Simulation summary

Measurements on CaMgSi2O6 (C2/c) find a bulk modulus of 113 GPa (clinopyroxene, 298 K, adiabatic). At the r2SCAN+rVV10 level, diopside (CaMgSi$_{2}$O$_{6}$) in C2/c shows a bulk modulus of 121 GPa.

At the r2SCAN level, Ba3 O4 Pt1 in I4/mmm shows a net magnetic moment of 0.00 μB/atom.